LaInN2 (R-3m); hybrid DFT (HSE06); calculated direct gap Eg^dir 2.68 eV
CsHg2Cl5 (P21/m), (100)-oriented surface; r2SCAN+rVV10; surface energy σ 0.2 J/m2
Ta3NbV6Ge2 (P3m1); DFT (r2SCAN); phonon-limited resistivity at 300 K along the most conductive direction (r2SCAN) 81.69 μΩ cm; ρ_max/ρ_min over crystal directions in r2SCAN 1.60; Ziman resistivity ρe-ph at T = 77 K (r²SCAN) 15.73 μΩ cm; temperature coefficient of the phonon-limited resistivity at 300 K in r2SCAN 0.369 % per K; Drude mean free time of electrons at 300 K from the r2SCAN functional 4.5 fs; intraband plasma energy at the r2SCAN level 3.17 eV
Ca2CoTeO6 (P21/c); r2SCAN+U; shear modulus of elasticity 67 GPa; elastic modulus (E) 176 GPa